First-principles data

## Cd2 Ni3 Si1 Ti3 (space group #38)
PBEsol results
density: 7.332 g/cm³
mean distance to the nearest neighbour: 2.446 Å
lattice constant a: 3.133 Å
lattice constant b: 11.93 Å
lattice constant c: 6.941 Å
mean distance from Cd to its 12 nearest neighbours: 2.837 Å